Q: What does rev-vdW-DF2 give for the TiF2* + H* → TiF* + HF* step on the (0001) surface of Ti5Si3 with mixed Si/Ti termination?
A: The Ti-F distance in the transition state (breaking bond) is 3.45 Å, the F-H distance in the transition state (forming bond) is 1.11 Å, the magnitude of the transition state's imaginary frequency (rigid slab) is 442 cm-1, the net Bader charge on the adsorbate in the transition state is 0.00 e and the zero-point correction to the forward barrier is -0.08 eV.

Q: What does rev-vdW-DF2 give for Ti(HF)(NH)F3* dissociation into Ti(NH)F3* and HF* on the N/Ti-terminated TiN(100) surface (remark: freeing the products takes more than this barrier; a reactant or product has no intact minimum)?
A: The Ti-F distance in the transition state (breaking bond) is 3.49 Å, the magnitude of the transition state's imaginary frequency (rigid slab) is 39 cm-1, the net Bader charge on the adsorbate in the transition state is -1.17 e and the zero-point correction to the forward barrier is 0.00 eV.

Task: estimate the rev-vdW-DF2 result for the Al-terminated γ-TiAl(110) surface reaction TiF4* + Al(N(CH3)2)3* → TiF3* + Al(N(CH3)2)3F*.
Answer: Ti-F distance in the transition state (breaking bond) 3.00 Å, Al-F distance in the transition state (forming bond) 2.08 Å, magnitude of the transition state's imaginary frequency (rigid slab) 95 cm-1, net Bader charge on the adsorbate in the transition state -2.83 e and zero-point correction to the forward barrier -0.02 eV